Calculated properties

crystal  symmetry  functional  result
Zr$_{3}$TiGe$_{2}$O$_{12}$  C2  r²SCAN  magnetic moment per atom 0.0 μB/atom
KRhO$_{2}$  R$\bar{3}$m  r²SCAN  hole DOS mass 21.14 m_e; separation ΔE between the top valence band and the next lower band at the hole band edge 1.39 eV; minimum energy spacing between the highest and second-highest valence bands near the band edge 0.76 eV; ratio of the larger to the smaller of the average electron and hole effective masses 6.35; averaged effective mass of the heavier carrier type (electron or hole) 8.02 m_e
Rh$_{2}$BeGe  Fm$\bar{3}$m  r²SCAN  intrinsic resistivity at 300 K 14 μΩ cm
scandium oxide fluoride  P2$_{1}$/m  r²SCAN  ΔE$_{f}$ -4.0 eV/atom
Th$_{2}$Ni$_{2}$SnBi  P$\bar{4}$m2  PBEsol  ω$_{log}$ 10.3 meV; clean-limit London penetration depth 82 nm; superconducting coherence length in the clean limit 1183 nm; λ$_{ep}$⟨(ħω)²⟩ 61 meV²
Sc$_{2}$NCl$_{2}$  P$\bar{3}$m1  r²SCAN  intrinsic resistivity at 300 K 40 μΩ cm
TiTa$_{2}$C$_{2}$  R$\bar{3}$m  r²SCAN  magnetic moment per atom 0.0 μB/atom
LuAg$_{3}$Sc$_{2}$S$_{6}$  P$\bar{3}$1m  r²SCAN+rVV10  cell volume per atom 19 Å3/atom